Simulation summary

Formula; Symmetry; Case; Functional; Remark; Result
Ru2CoNi; Pmmm; -; DFT (PBEsol); doubtful; net moment 0.28 μB per atom
CuPt-type In0.5Al0.5P; -; (11-20) slab, 8.0 Å film; DFT (PBE); -; ionization potential 5.53 eV
CdBeSeTe; P3m1; (11-20) slab, 10.4 Å film; PBE+D3(BJ); doubtful: it includes the strain energy of another functional's geometry; surface energy 0.47 J/m²
In2GaSb3; P3m1; neutral missing Ga atom (v_Ga), 24-atom cell, from the pure elements; DFT (PBEsol); doubtful: it includes the strain energy of another functional's geometry; defect formation energy 2.35 eV